First-principles data

Within HSE06 hybrid DFT, Ni_Co (next to 6 Co, 3 Rh and 3 Ru) in trigonal Ru5Rh3Co4 [P3m1] (25% Ni) is found to have an electronic density of states near the Fermi level (within about 0.4 eV) of 0.605 states/eV per atom, a spin polarization near the Fermi level of -3.66 %, a net magnetic moment of the simulation cell (spin only) of 8.246 Bohr magnetons and a largest local spin magnetic moment μ_spin of 2.273 Bohr magnetons. Within BEEF-vdW, As_Si in X1-gadolinium oxyorthosilicate (1 in 4) is found to have a net magnetic moment of the simulation cell (spin only) of 57 Bohr magnetons and a largest local spin magnetic moment μ_spin of 6.771 Bohr magnetons. Within DFT (PBEsol), Li_Cu in tetragonal Zr4CuAs [P4/mcc] (1 in 4) is found to have an energy of substitution of 1.37 eV. V_Ga^{0} in tetragonal Cu2MnGaSe4 [I-42m] (32-atom cell, from the pure elements) was studied in r2SCAN meta-GGA, where its formation energy E_f equals 3.15 eV. A (11-20)-oriented surface of rhombohedral Cr2GaN [R3m] (5.7 Å film) was studied in DFT (PBEsol) (remark: doubtful: differences from other cells or methods may come from unequal k-meshes, smearings or other settings), where its largest local spin magnetic moment μ_spin equals 1.968 Bohr magnetons. A (0 1 0)-oriented surface of orthorhombic BaCaSn [Pnma] (10.5 Å film) was studied in DFT (PBEsol), where its surface energy γ equals 0.67 J m⁻². Within AM05, a (10-10) film of La6In2Sb (about 8 Å thick (on the ordered crystal's own axes), with Ga for the outermost In) (remark: doubtful) is found to have an electronic density of states near the Fermi level (within about 0.2 eV) of 1.467 states/eV per atom. trigonal CaBiSbO6 [P312] was studied in DFT (PBEsol), where its mh* (harmonic average over directions) equals 3.431 m_e and its mixing energy relative to CaBi2O6 and CaSb2O6 in the P-31m structure equals 4.241 meV per atom. SnB2TiO6 [R-3] was studied in HSE06 hybrid DFT, where its a-axis length equals 4.883 Å and its unit cell dimension c equals 16.24 Å. Within optPBE-vdW, Cu_Ag^{0} (site 4 of 4) in trigonal Ag8Cu [P-3m1] (36-atom cell) is found to have an electronic density of states near the Fermi level (within about 0.4 eV) of 0.266 states/eV per atom. rhombohedral KFeO3 [R-3m] was studied in DFT (PBEsol), where its cell volume per atom equals 12.6 A^3/atom. monoclinic V4Mo5 [C2/m] was studied in DFT (PBEsol), where its elastic Debye temperature θD equals 453.0 K.